With HSE06, we obtain for copper niobium oxide (CuNbO₃) in C2/m, #12 (ε_biax = +2% in the (001) plane, all other strains zero) a ⟨dNN⟩ of 1.849 angstrom, a minimum first-shell coordination distance d_min of Nb of 1.772 angstrom and a longest center-to-vertex distance in the Nb coordination polyhedron of 2.198 angstrom. With r2SCAN, we obtain for gallium vanadium oxide (GaVO₄) in I4₁/amd, #141 (in the unit cell of ScVO₄) a ⟨dNN⟩ of 1.787 angstrom and an average nearest-neighbor distance at the 8-coordinate Ga site of 2.262 angstrom.